Computed values

Compound & Space group & Case & Method & Remark & CBM effective mass [m_e] & lab value \\
\hline
AlBN$_{2}$ & P$\bar{4}$m2 & under biaxial strain of +2% in the (110) plane & optB88-vdW & doubtful & 0.42 & - \\
YGaN$_{2}$ & P3m1 & under biaxial strain of -1.5% in the (11$\bar{2}$0) plane & mBJ & - & 0.23 & - \\
B$_{3}$PAsSb & Imm2 & - & DFT (PBEsol) & - & 0.33 & - \\
zinc-blende CdTe & F-43m & - & PBE+D3 & - & 0.07 & electron mass = 0.096 m_e (cubic) \\
GaAlP$_{2}$ & P$\bar{4}$m2 & under biaxial strain of +2% in the (001) plane & WC & - & 0.28 & - \\
InAlPAs & Pmm2 & - & RPBE & - & 0.08 & - \\
calcite-type scandium orthoborate & - & pressurized to 1.5 GPa & DFT-LDA & - & 1.38 & - \\
zinc-blende BP & F-43m & at 6 GPa & DFT (PBE) & - & 0.31 & BP (zincblende, F-43m) at ambient pressure: electron mass = 0.67 m_e (300 K) \\
ScInN$_{2}$ & P$\bar{4}$m2 & under biaxial strain of +0.5% in the (001) plane & optB88-vdW & - & 0.27 & - \\
HfNiGe & F$\bar{4}$3m & - & r2SCAN meta-GGA & - & 0.65 & - \\
Ga$_{2}$ScN$_{3}$ & I$\bar{4}$m2 & using the Ga$_{2}$AlN$_{3}$ cell parameters & DFT (PBEsol) & - & 0.29 & - \\
magnesium aluminium oxide spinel & - & -1% uniaxial strain parallel to [001] & DFT (PBEsol) & - & 0.37 & - \\